Relaxed structures from a DFT study of F on N's site at the threading edge (a-type) dislocation in GaN (P63mc)

They can include metastable forms and reference structures, such as a clean host or a free molecule. Learned potentials proposed many of the starting structures, and made any amorphous part.

The defect in the dipole's cell (FGa340N339), relaxed in r2SCAN:
680
Lattice="27.1054 0 -0.0001 1.511 27.6512 -0.0001 0 0 10.3674" pbc="T T T"
Ga 22.859 1.597 0
Ga 26.249 1.758 0.001
Ga 2.556 1.941 0.001
Ga 4.121 4.738 0.001
Ga 7.866 4.755 0
Ga 17.975 9.807 -0.001
Ga 21.074 9.776 0
Ga 24.164 9.852 0.002
Ga 27.195 10.042 0.002
Ga 19.521 12.549 -0.001
Ga 22.58 12.572 0.002
Ga 25.594 12.759 0.003
Ga 1.444 13.055 0
Ga 4.451 13.264 0
Ga 7.512 13.283 -0.001
Ga 24.041 15.46 0.007
Ga 26.987 15.767 0.002
Ga 12.069 15.858 -0.001
Ga 2.899 15.972 0.004
Ga 9.041 16.011 0.002
Ga 5.968 16.053 0.002
Ga 19.601 17.936 0.045
Ga 22.48 18.152 0.004
Ga 1.291 18.687 0.007
Ga 10.609 18.746 0.001
Ga 4.386 18.796 0.005
Ga 7.504 18.816 0.003
Ga 23.418 21.118 0.011
Ga 18.511 21.194 0.012
Ga 26.61 21.354 0.013
Ga 2.698 21.498 0.006
Ga 9.104 21.547 0
Ga 5.902 21.563 0.003
Ga 21.079 23.652 0.012
Ga 24.577 23.924 0.012
Ga 27.971 24.118 0.006
Ga 4.207 24.254 0.002
Ga 7.505 24.293 0
Ga 22.725 26.48 0
Ga 26.149 26.672 0.005
Ga 2.45 26.853 0.003
Ga 5.837 27.002 0
N 17.977 9.817 1.944
N 21.076 9.782 1.945
N 24.168 9.86 1.945
N 14.906 9.952 1.946
N 11.877 10.142 1.944
N 27.21 10.053 1.945
N 3.034 10.375 1.925
N 8.942 10.416 1.924
N 5.988 10.649 1.901
N 19.524 12.565 1.935
N 22.571 12.587 1.936
N 16.501 12.704 1.939
N 25.582 12.774 1.942
N 13.507 12.912 1.942
N 1.435 13.066 1.939
N 10.531 13.133 1.938
N 4.438 13.292 1.931
N 7.526 13.312 1.93
N 21.034 15.302 1.912
N 18.042 15.43 1.926
N 24.025 15.472 1.94
N 15.077 15.681 1.939
N 26.977 15.783 1.944
N 12.083 15.878 1.941
N 2.888 15.99 1.942
N 9.055 16.03 1.94
N 5.97 16.068 1.941
N 19.569 18.119 1.91
N 22.491 18.121 1.927
N 16.678 18.435 1.929
N 25.374 18.501 1.943
N 13.672 18.621 1.941
N 1.295 18.698 1.949
N 4.388 18.804 1.949
N 7.509 18.823 1.947
N 10.615 18.758 1.944
N 18.548 21.144 1.918
N 15.457 21.304 1.948
N 12.295 21.453 1.95
N 19.521 1.526 1.964
N 16.194 1.583 1.963
N 22.856 1.571 1.966
N 12.818 1.747 1.962
N 26.251 1.729 1.966
N 2.562 1.916 1.968
N 9.421 1.929 1.966
N 5.995 2.093 1.974
N 17.883 4.276 1.959
N 21.163 4.262 1.959
N 24.47 4.334 1.961
N 14.588 4.369 1.96
N 0.729 4.497 1.964
N 11.243 4.535 1.963
N 4.168 4.71 1.972
N 7.818 4.728 1.972
N 19.524 7.009 1.953
N 22.731 7.031 1.954
N 16.324 7.073 1.953
N 25.952 7.144 1.955
N 13.122 7.21 1.954
N 2.091 7.36 1.953
N 9.893 7.411 1.952
N 5.211 7.796 1.952
N 6.78 7.806 1.952
N 23.512 21.18 1.962
N 26.616 21.351 1.968
N 2.699 21.492 1.959
N 9.107 21.543 1.953
N 5.905 21.557 1.955
N 21.03 23.623 1.982
N 17.499 23.884 1.958
N 24.578 23.904 1.977
N 14.122 24.069 1.957
N 27.973 24.092 1.966
N 4.207 24.233 1.963
N 10.801 24.218 1.959
N 7.507 24.277 1.961
N 19.35 26.452 1.969
N 22.716 26.452 1.971
N 15.936 26.637 1.962
N 26.148 26.64 1.969
N 2.449 26.822 1.967
N 12.55 26.82 1.962
N 5.834 26.976 1.967
N 9.178 26.975 1.966
Ga 19.929 19.962 2.454
Ga 22.165 19.957 2.458
Ga 17.852 0.667 2.589
Ga 21.193 0.664 2.591
Ga 14.471 0.828 2.59
Ga 24.588 0.825 2.595
Ga 0.89 1.006 2.596
Ga 11.083 1.009 2.592
Ga 4.309 1.178 2.592
Ga 7.679 1.179 2.59
Ga 16.219 3.434 2.59
Ga 19.521 3.376 2.591
Ga 22.829 3.419 2.592
Ga 12.882 3.589 2.59
Ga 26.185 3.567 2.593
Ga 2.482 3.755 2.598
Ga 9.498 3.772 2.595
Ga 5.994 3.971 2.597
Ga 17.909 6.12 2.591
Ga 21.134 6.105 2.592
Ga 14.687 6.214 2.59
Ga 24.372 6.176 2.592
Ga 0.527 6.333 2.592
Ga 11.45 6.377 2.59
Ga 3.817 6.533 2.593
Ga 8.174 6.554 2.593
Ga 19.52 8.848 2.593
Ga 16.402 8.914 2.593
Ga 22.649 8.869 2.594
Ga 25.755 8.981 2.596
Ga 13.323 9.054 2.594
Ga 1.699 9.186 2.598
Ga 10.29 9.244 2.596
Ga 4.61 9.553 2.59
Ga 7.377 9.569 2.589
Ga 17.98 11.649 2.592
Ga 21.058 11.611 2.592
Ga 24.13 11.693 2.595
Ga 14.942 11.795 2.592
Ga 27.152 11.895 2.595
Ga 11.943 11.993 2.591
Ga 3.006 12.197 2.593
Ga 8.971 12.237 2.592
Ga 5.986 12.405 2.592
Ga 19.514 14.381 2.586
Ga 22.576 14.404 2.59
Ga 16.493 14.535 2.589
Ga 25.585 14.607 2.595
Ga 13.517 14.76 2.589
Ga 1.439 14.898 2.594
Ga 10.524 14.965 2.591
Ga 4.446 15.096 2.596
Ga 7.504 15.117 2.594
Ga 21.053 17.094 2.581
Ga 18.042 17.247 2.582
Ga 24.024 17.296 2.595
Ga 15.113 17.525 2.586
Ga 26.944 17.621 2.595
Ga 12.102 17.714 2.59
Ga 2.866 17.812 2.597
Ga 5.952 17.889 2.595
Ga 9.046 17.853 2.593
Ga 16.939 20.252 2.585
Ga 25.116 20.314 2.609
Ga 1.142 20.521 2.6
Ga 13.828 20.452 2.587
Ga 4.318 20.63 2.595
Ga 10.676 20.588 2.589
Ga 7.501 20.651 2.592
Ga 19.158 22.922 2.573
Ga 22.938 22.918 2.606
Ga 15.744 23.124 2.581
Ga 26.338 23.161 2.595
Ga 2.573 23.318 2.593
Ga 12.42 23.284 2.585
Ga 5.867 23.39 2.592
Ga 9.139 23.377 2.589
Ga 21.035 25.532 2.587
Ga 17.595 25.72 2.588
Ga 24.482 25.73 2.598
Ga 14.198 25.902 2.588
Ga 27.894 25.918 2.597
Ga 4.171 26.07 2.593
Ga 7.505 26.118 2.591
Ga 10.832 26.059 2.589
N 17.913 6.124 4.545
N 21.127 6.111 4.545
N 14.711 6.214 4.543
N 24.347 6.181 4.545
N 0.446 6.324 4.542
N 11.534 6.363 4.54
N 3.56 6.492 4.522
N 8.437 6.511 4.521
N 19.516 8.842 4.538
N 16.404 8.904 4.537
N 22.642 8.863 4.538
N 13.341 9.039 4.536
N 25.739 8.969 4.537
N 1.661 9.167 4.533
N 10.332 9.221 4.532
N 4.538 9.538 4.502
N 7.452 9.553 4.502
N 17.968 11.632 4.531
N 21.056 11.597 4.532
N 24.139 11.675 4.533
N 14.936 11.779 4.533
N 27.157 11.88 4.535
N 11.94 11.974 4.534
N 3.003 12.191 4.524
N 8.977 12.231 4.524
N 5.988 12.369 4.512
N 19.5 14.353 4.518
N 22.587 14.374 4.522
N 16.488 14.524 4.527
N 25.591 14.598 4.533
N 13.511 14.742 4.533
N 1.445 14.887 4.534
N 10.518 14.954 4.532
N 4.453 15.08 4.53
N 7.498 15.1 4.529
N 21.043 17.015 4.492
N 18.068 17.242 4.504
N 23.991 17.295 4.526
N 15.136 17.515 4.531
N 26.926 17.61 4.54
N 12.11 17.704 4.536
N 2.861 17.804 4.54
N 9.044 17.844 4.537
N 5.949 17.882 4.538
N 20.233 19.864 4.539
N 21.807 19.877 4.525
N 17.101 20.247 4.533
N 13.883 20.448 4.544
N 4.301 20.634 4.549
N 10.692 20.588 4.544
N 7.501 20.654 4.546
N 19.192 22.943 4.544
N 15.77 23.132 4.549
N 12.43 23.296 4.549
N 17.847 0.69 4.557
N 21.196 0.691 4.559
N 14.471 0.851 4.554
N 24.586 0.852 4.558
N 0.888 1.034 4.559
N 11.084 1.032 4.556
N 4.313 1.21 4.563
N 7.675 1.209 4.561
N 19.52 3.391 4.552
N 22.827 3.439 4.553
N 16.219 3.45 4.551
N 12.89 3.603 4.551
N 26.176 3.586 4.554
N 2.469 3.769 4.561
N 9.513 3.783 4.56
N 5.996 4.031 4.573
N 24.948 20.304 4.564
N 28.193 20.52 4.555
N 22.864 22.953 4.577
N 26.309 23.175 4.562
N 2.563 23.334 4.556
N 5.865 23.404 4.552
N 9.141 23.389 4.55
N 21.032 25.568 4.566
N 17.599 25.74 4.555
N 24.471 25.753 4.565
N 14.202 25.922 4.553
N 27.888 25.944 4.56
N 4.173 26.097 4.559
N 7.505 26.139 4.555
N 10.83 26.082 4.555
Ga 4.883 7.715 5.087
Ga 7.109 7.729 5.086
Ga 19.642 18.08 5.147
Ga 18.803 21.127 5.132
Ga 19.522 1.548 5.182
Ga 16.191 1.609 5.181
Ga 22.859 1.599 5.184
Ga 12.819 1.77 5.181
Ga 26.248 1.755 5.185
Ga 2.555 1.939 5.184
Ga 9.425 1.95 5.182
Ga 5.994 2.126 5.181
Ga 17.883 4.289 5.18
Ga 21.162 4.278 5.181
Ga 14.594 4.383 5.178
Ga 24.463 4.353 5.181
Ga 0.709 4.511 5.179
Ga 11.263 4.545 5.176
Ga 4.12 4.738 5.185
Ga 7.866 4.754 5.184
Ga 19.523 7.013 5.181
Ga 22.718 7.036 5.181
Ga 16.335 7.073 5.18
Ga 25.908 7.146 5.18
Ga 13.168 7.207 5.177
Ga 1.944 7.353 5.18
Ga 10.042 7.4 5.179
Ga 17.974 9.807 5.183
Ga 21.074 9.775 5.184
Ga 14.91 9.941 5.182
Ga 24.164 9.853 5.186
Ga 27.193 10.046 5.186
Ga 11.894 10.128 5.183
Ga 3.011 10.375 5.18
Ga 8.967 10.414 5.179
Ga 5.989 10.573 5.168
Ga 19.519 12.546 5.183
Ga 22.58 12.57 5.186
Ga 16.494 12.69 5.181
Ga 25.588 12.768 5.186
Ga 13.498 12.893 5.181
Ga 1.443 13.058 5.185
Ga 10.524 13.121 5.182
Ga 4.45 13.265 5.184
Ga 7.512 13.284 5.183
Ga 21.04 15.26 5.186
Ga 18.049 15.417 5.179
Ga 24.02 15.474 5.187
Ga 15.072 15.661 5.18
Ga 26.981 15.77 5.189
Ga 12.074 15.86 5.183
Ga 2.895 15.973 5.188
Ga 9.043 16.013 5.185
Ga 5.967 16.054 5.186
Ga 22.417 18.13 5.192
Ga 16.719 18.412 5.182
Ga 25.332 18.479 5.203
Ga 13.688 18.603 5.183
Ga 1.274 18.684 5.193
Ga 10.615 18.746 5.185
Ga 4.378 18.796 5.189
Ga 7.503 18.815 5.187
Ga 23.205 21.119 5.214
Ga 15.546 21.293 5.173
Ga 26.512 21.336 5.19
Ga 2.663 21.492 5.188
Ga 9.11 21.545 5.183
Ga 12.322 21.452 5.18
Ga 5.893 21.561 5.186
Ga 21.043 23.689 5.192
Ga 17.514 23.899 5.181
Ga 24.555 23.909 5.198
Ga 14.131 24.082 5.179
Ga 27.956 24.104 5.19
Ga 4.2 24.248 5.186
Ga 10.801 24.233 5.181
Ga 7.504 24.29 5.184
Ga 19.348 26.485 5.181
Ga 22.722 26.486 5.186
Ga 15.936 26.663 5.182
Ga 26.143 26.665 5.189
Ga 2.445 26.847 5.187
Ga 12.549 26.843 5.182
Ga 5.835 26.999 5.184
Ga 9.173 26.998 5.182
N 19.521 1.525 7.147
N 16.194 1.583 7.147
N 12.818 1.746 7.146
N 26.251 1.728 7.149
N 9.421 1.929 7.15
N 17.883 4.275 7.142
N 21.163 4.262 7.143
N 24.47 4.334 7.145
N 14.588 4.369 7.143
N 0.729 4.496 7.148
N 11.243 4.535 7.146
N 19.524 7.009 7.137
N 22.731 7.031 7.137
N 16.324 7.073 7.137
N 25.952 7.144 7.139
N 13.122 7.21 7.138
N 2.091 7.36 7.137
N 9.893 7.411 7.136
N 5.211 7.796 7.135
N 6.78 7.806 7.135
N 17.977 9.816 7.128
N 21.076 9.781 7.128
N 24.168 9.86 7.129
N 14.906 9.952 7.129
N 11.877 10.142 7.128
N 27.209 10.053 7.128
N 3.034 10.375 7.109
N 8.942 10.416 7.108
N 5.988 10.649 7.085
N 19.524 12.564 7.119
N 22.571 12.586 7.121
N 16.501 12.704 7.121
N 25.581 12.775 7.124
N 13.507 12.913 7.126
N 1.435 13.066 7.123
N 10.531 13.133 7.121
N 4.437 13.292 7.115
N 7.526 13.312 7.114
N 21.034 15.298 7.108
N 18.043 15.433 7.111
N 24.023 15.474 7.116
N 15.076 15.682 7.123
N 26.976 15.784 7.129
N 12.082 15.878 7.124
N 2.887 15.99 7.126
N 9.055 16.03 7.124
N 5.969 16.068 7.125
N 19.568 18.112 7.067
N 22.483 18.136 7.099
N 16.68 18.436 7.119
N 25.368 18.499 7.135
N 13.672 18.62 7.124
N 1.291 18.697 7.132
N 4.386 18.803 7.132
N 7.508 18.823 7.13
N 10.615 18.758 7.128
N 18.567 21.143 7.082
N 23.45 21.156 7.131
N 15.466 21.304 7.12
N 26.602 21.351 7.131
N 2.694 21.491 7.138
N 9.107 21.543 7.135
N 12.297 21.454 7.13
N 5.903 21.557 7.137
N 17.5 23.879 7.147
N 14.123 24.068 7.14
N 27.971 24.089 7.149
N 4.206 24.232 7.146
N 10.801 24.218 7.142
N 7.507 24.276 7.144
N 15.936 26.636 7.146
N 2.449 26.821 7.15
N 12.55 26.82 7.145
N 9.178 26.975 7.149
N 22.855 1.57 7.15
N 2.561 1.915 7.151
N 5.995 2.093 7.157
N 4.168 4.71 7.156
N 7.819 4.728 7.156
N 21.019 23.62 7.171
N 24.574 23.896 7.159
N 22.713 26.449 7.157
N 19.35 26.452 7.153
N 26.146 26.637 7.152
N 5.834 26.976 7.15
Ga 19.985 19.962 7.421
Ga 21.041 17.102 7.747
Ga 16.951 20.26 7.749
Ga 17.852 0.665 7.773
Ga 21.192 0.662 7.776
Ga 14.471 0.827 7.773
Ga 24.587 0.823 7.778
Ga 0.89 1.006 7.779
Ga 11.083 1.008 7.775
Ga 4.308 1.177 7.775
Ga 7.679 1.179 7.774
Ga 16.219 3.434 7.774
Ga 19.521 3.375 7.775
Ga 22.829 3.418 7.776
Ga 12.882 3.588 7.774
Ga 26.184 3.566 7.777
Ga 2.482 3.755 7.781
Ga 9.498 3.772 7.779
Ga 5.994 3.971 7.78
Ga 17.909 6.12 7.775
Ga 21.134 6.105 7.775
Ga 14.687 6.214 7.774
Ga 24.372 6.176 7.776
Ga 0.527 6.333 7.775
Ga 11.45 6.377 7.773
Ga 3.817 6.533 7.776
Ga 8.174 6.554 7.776
Ga 19.52 8.848 7.777
Ga 16.402 8.914 7.777
Ga 22.649 8.869 7.778
Ga 25.755 8.981 7.78
Ga 13.323 9.054 7.777
Ga 1.699 9.186 7.781
Ga 10.29 9.244 7.779
Ga 4.61 9.553 7.774
Ga 7.377 9.569 7.773
Ga 17.979 11.648 7.775
Ga 21.058 11.611 7.776
Ga 24.131 11.693 7.778
Ga 14.943 11.795 7.774
Ga 27.151 11.896 7.778
Ga 11.943 11.993 7.774
Ga 3.006 12.197 7.777
Ga 8.97 12.238 7.775
Ga 5.986 12.405 7.776
Ga 19.511 14.38 7.771
Ga 22.579 14.404 7.773
Ga 16.493 14.536 7.767
Ga 25.583 14.609 7.778
Ga 13.517 14.76 7.772
Ga 1.438 14.899 7.779
Ga 10.524 14.965 7.775
Ga 4.446 15.097 7.779
Ga 7.504 15.117 7.778
Ga 18.053 17.253 7.756
Ga 24.013 17.295 7.786
Ga 15.114 17.526 7.769
Ga 26.942 17.621 7.785
Ga 12.102 17.715 7.773
Ga 2.865 17.813 7.781
Ga 5.951 17.889 7.778
Ga 9.045 17.853 7.776
Ga 25.107 20.321 7.786
Ga 1.135 20.522 7.776
Ga 13.831 20.454 7.76
Ga 4.315 20.63 7.775
Ga 10.677 20.589 7.77
Ga 7.501 20.651 7.774
Ga 19.15 22.901 7.762
Ga 22.936 22.91 7.799
Ga 15.743 23.122 7.761
Ga 26.339 23.158 7.78
Ga 2.573 23.317 7.776
Ga 12.42 23.284 7.768
Ga 5.867 23.389 7.775
Ga 9.138 23.377 7.772
Ga 21.032 25.525 7.775
Ga 17.595 25.717 7.765
Ga 24.48 25.725 7.78
Ga 14.198 25.902 7.77
Ga 27.893 25.917 7.779
Ga 4.171 26.07 7.776
Ga 7.505 26.118 7.774
Ga 10.832 26.059 7.772
Ga 22.197 19.922 7.898
N 17.849 0.684 9.742
N 21.194 0.686 9.743
N 14.471 0.852 9.737
N 24.588 0.857 9.741
N 0.89 1.039 9.743
N 11.083 1.034 9.739
N 4.314 1.213 9.746
N 7.675 1.211 9.745
N 16.22 3.449 9.735
N 19.519 3.389 9.736
N 22.826 3.438 9.737
N 12.89 3.603 9.735
N 26.176 3.588 9.737
N 2.47 3.771 9.745
N 9.513 3.783 9.743
N 17.913 6.124 9.728
N 21.127 6.111 9.729
N 14.712 6.214 9.727
N 24.346 6.18 9.728
N 0.446 6.325 9.725
N 11.534 6.363 9.724
N 3.56 6.491 9.705
N 8.437 6.511 9.705
N 19.516 8.842 9.721
N 16.404 8.904 9.721
N 22.641 8.863 9.722
N 13.34 9.037 9.719
N 25.739 8.968 9.72
N 1.662 9.164 9.716
N 10.332 9.22 9.716
N 4.538 9.537 9.686
N 7.452 9.553 9.686
N 17.969 11.633 9.715
N 21.056 11.598 9.715
N 24.138 11.675 9.717
N 14.932 11.774 9.716
N 27.161 11.874 9.718
N 11.938 11.972 9.718
N 3.005 12.189 9.708
N 8.976 12.23 9.707
N 5.988 12.368 9.696
N 19.501 14.361 9.704
N 22.592 14.378 9.706
N 16.471 14.51 9.706
N 25.605 14.58 9.716
N 13.504 14.739 9.716
N 1.452 14.883 9.717
N 10.515 14.951 9.715
N 4.456 15.078 9.713
N 7.498 15.098 9.712
N 21.052 17.058 9.67
N 18.031 17.216 9.69
N 24.037 17.253 9.71
N 15.113 17.508 9.713
N 26.952 17.603 9.725
N 12.098 17.7 9.719
N 2.873 17.801 9.723
N 9.041 17.842 9.72
N 5.953 17.88 9.721
F 19.551 19.732 9.668
N 16.946 20.263 9.711
N 25.142 20.327 9.732
N 13.828 20.447 9.72
N 1.153 20.524 9.732
N 4.322 20.634 9.73
N 10.675 20.587 9.725
N 7.502 20.653 9.728
N 19.164 22.891 9.737
N 15.747 23.138 9.734
N 26.338 23.19 9.748
N 2.575 23.34 9.74
N 12.421 23.299 9.733
N 5.868 23.406 9.736
N 9.139 23.391 9.734
N 17.598 25.744 9.735
N 24.482 25.764 9.746
N 14.198 25.929 9.735
N 27.896 25.955 9.743
N 4.176 26.101 9.742
N 7.506 26.141 9.739
N 10.828 26.085 9.738
N 5.996 4.032 9.757
N 22.236 19.868 9.764
N 22.919 22.961 9.764
N 21.031 25.543 9.753
Ga 4.883 7.714 10.271
Ga 7.109 7.728 10.27
Ga 19.522 1.546 10.366
Ga 16.193 1.607 10.364
Ga 12.819 1.771 10.365
Ga 9.425 1.951 10.366
Ga 5.995 2.127 10.364
Ga 17.884 4.289 10.364
Ga 21.162 4.277 10.365
Ga 14.595 4.382 10.362
Ga 24.463 4.352 10.364
Ga 0.709 4.511 10.362
Ga 11.263 4.545 10.36
Ga 19.523 7.013 10.365
Ga 22.718 7.035 10.365
Ga 16.336 7.073 10.363
Ga 25.908 7.146 10.364
Ga 13.167 7.206 10.361
Ga 1.944 7.352 10.364
Ga 10.042 7.399 10.362
Ga 14.909 9.938 10.366
Ga 11.894 10.127 10.366
Ga 3.011 10.374 10.364
Ga 8.967 10.413 10.362
Ga 5.989 10.573 10.351
Ga 16.488 12.681 10.366
Ga 13.496 12.89 10.365
Ga 10.523 13.12 10.366
Ga 21.05 15.273 10.357
Ga 18.025 15.39 10.361
Ga 15.063 15.656 10.363
Ga 16.686 18.411 10.359
Ga 25.357 18.487 10.365
Ga 13.67 18.602 10.366
Ga 15.45 21.305 10.362
Ga 12.292 21.455 10.365
Ga 17.491 23.919 10.362
Ga 14.118 24.093 10.364
Ga 10.796 24.237 10.365
Ga 19.353 26.478 10.365
Ga 15.933 26.667 10.366
Ga 12.546 26.848 10.366
Ga 9.172 27 10.366
